AgSnGaF6 (space group P3); rev-vdW-DF2; formation energy -2.2 eV/atom